Q: What does r2SCAN meta-GGA give for a-Si$_{0.78}$Ca$_{0.22}$O$_{1.78}$ (remark: a learned potential made the glass)?
A: The static dielectric constant is 5.649.

Task: estimate the r2SCAN meta-GGA result for amorphous As47Ge13Se40 (remark: a learned potential made the glass).
Answer: static dielectric constant 11.927